Calculated properties

We ran DFT (r2SCAN) on ScInS$_3$ in I4$_1$/amd, #141 and found that its shear modulus is 24 GPa and its Young's modulus E is 64 GPa. We ran DFT (r2SCAN) on LiAlTiO$_4$ in Imma, #74 and found that its shear modulus is 93 GPa and its Young's modulus E is 231 GPa. When ZnBe$_2$O$_3$ in Cmc2$_1$, #36 is calculated with DFT (r2SCAN), the shear modulus is 110 GPa and the Young's modulus E is 279 GPa. We ran r²SCAN+rVV10 on aluminium antimonate in I4$_1$md, #109 and found that its shear modulus is 132 GPa and its Young's modulus E is 331 GPa.